DFT (r2SCAN) predicts that an antimony atom occupying a magnesium lattice site (site 2 of 2) in ordered Mg₀.₄Zn₀.₆S (R3m) (substitution level 1/8) has a net spin magnetisation per cell of 1 μB and a max. atomic spin moment m_s of 0.238 μB. DFT-PBE gives N substituting for O in α-quartz SiO2 (P3121) (1 in 18) a net spin magnetisation per cell of 1 μB. revTPSS predicts that an arsenic atom occupying a sulfur lattice site (site 1 of 2) in Mg₄S₂SeTe (Imma) (substitution level 1/8) (remark: doubtful) has a net spin magnetisation per cell of 0.222 μB and a max. atomic spin moment m_s of 0.065 μB. PW91 predicts that a carbon atom occupying a nitrogen lattice site (site 4 of 6) in InAl₅N₆ (P3m1) (C doping level: 16.7%) (remark: doubtful) has a net spin magnetisation per cell of 0.210 μB and a max. atomic spin moment m_s of 0.068 μB. DFT (LDA) predicts that a neutral scandium-site vacancy in Sc₂Te₃ (R3̄m) (35 atoms per supercell) (remark: doubtful: the moment doesn't fit the electron count, so bands are partly filled on this k-mesh) has a net spin magnetisation per cell of 0.653 μB and a max. atomic spin moment m_s of 0.156 μB. PBE+D3(BJ) gives a neutral gallium-site vacancy (site 2 of 7) in ordered In₀.₁₂₅Ga₀.₈₇₅Se (P1) (32 atoms per supercell) (remark: doubtful) a net spin magnetisation per cell of 0.333 μB and a max. atomic spin moment m_s of 0.028 μB. DFT (r2SCAN) gives a hafnium atom occupying a lanthanum lattice site in La₂O₂Se (P3̄m1) (substitution level 1/12) (remark: doubtful) a net spin magnetisation per cell of 0.001 μB and a max. atomic spin moment m_s of 0.000 μB. PW91 predicts that a neutral gallium-site vacancy (site 3 of 3) in ordered Ga₁.₅Al₀.₅O₃ (R3) (40 atoms per supercell) has a net spin magnetisation per cell of 3 μB and a max. atomic spin moment m_s of 0.282 μB. PBE+D3(BJ) predicts that an arsenic atom occupying a selenium lattice site (site 1 of 3) in ordered GaTe₀.₂₅Se₀.₇₅ (P3m1) (1-in-12 doping, with +2.4% equibiaxial strain parallel to (0001)) (remark: doubtful: the moment doesn't fit the electron count, so bands are partly filled on this k-mesh) has a net spin magnetisation per cell of 0.552 μB and a max. atomic spin moment m_s of 0.040 μB. DFT-PBEsol predicts that Sn substituting for Mn in MgMn2O4 (Fddd) (1 in 8) has a net spin magnetisation per cell of 3.088 μB and a max. atomic spin moment m_s of 4.232 μB. DFT-PBEsol gives a neutral germanium-site vacancy in Ge₃N₄ (I4̄3d) (28 atoms per supercell) a net spin magnetisation per cell of 4 μB and a max. atomic spin moment m_s of 0.775 μB. DFT-PBEsol gives a neutral iridium interstitial in K₄IrO₄ (I4/m) (36 atoms per supercell) a net spin magnetisation per cell of 9 μB and a max. atomic spin moment m_s of 1.084 μB.